Computed values

| crystal | symmetry | system | functional | remark | result |
|---|---|---|---|---|---|
| Ga2ScN3 | Immm, orthorhombic | at the lattice parameters of ScIn2N3 | DFT-PBEsol | - | calculated smallest direct gap 0.387 eV |
| Mo2VP3 | R32, rhombohedral | - | rMS-RPBEl | - | formation energy -0.68 eV per atom |
| MgBa2S2Br2 | I4/mmm, tetragonal | - | DFT-r2SCAN | - | formation energy -2.31 eV per atom |
| Rb2Sb2STe3 | P1, triclinic | - | DFT-PBEsol | - | elastic Debye temperature 108.0 K |
| PbSbO2I | Cmcm | - | DFT-r2SCAN | doubtful: two programs disagree under PBEsol | electron effective mass 0.36 electron masses |
| scheelite-type gadolinium vanadate | - | - | DFT-PBEsol | - | lowest optical phonon at the zone centre (negative if imaginary) 111.1 cm⁻¹ |
| MnTiBaP2O | Pmmm, orthorhombic | - | DFT-r2SCAN | - | volume 18.6 Å³ per atom |
| Zn2Au2Ba3As4 | P-3m1, trigonal | - | DFT-HSE06 | - | volume 26.3 Å³ per atom |